DFT results

| compound | system | functional | E<sub>vac</sub> − E<sub>CBM</sub> [eV] |
|---|---|---|---|
| β-TaNO | (001) facet, 10.2 Å thick film | AM05 | 4.91 |